Calculated properties

| Formula | Space group | Theory | Remark | Top optical phonon [cm-1] |
|---|---|---|---|---|
| AlCrTi4N2 | P-6m2, #187 | MACE-MPA-0 (machine-learned potential) | without LO-TO splitting | 504 |
| OsV10 | C2/m, #12 | MACE-MPA-0 (machine-learned potential) | without LO-TO splitting | 277 |
| NiRu3 | Imm2, #44 | SevenNet-0 (machine-learned potential) | without LO-TO splitting | 268 |
| C2H2BClF3N | P-1, #2 | rVV10 | without LO-TO splitting | 3068 |
| BaSiCl6 | Fm-3m, #225 | DFT-PBEsol | without LO-TO splitting | 386 |
| Pt2Si | Fm-3m | DFT (LDA) | without LO-TO splitting | 344 |
| PtLuLiGe | F-43m, #216 | optB86b-vdW | without LO-TO splitting | 341 |
| PtCo3Y4 | P4/mmm, #123 | MACE-MPA-0 (machine-learned potential) | without LO-TO splitting | 173 |